First-principles data

Task: estimate the GW (G0W0 from r²SCAN) result for tetragonal BaSr₃Hf₄O₁₂ in P4/mmm.
Answer: calculated bandgap energy 5.54 eV

Q: What does HSE06 give for orthorhombic Si₅C₃ in Amm2?
A: The calculated bandgap energy is 0.00 eV.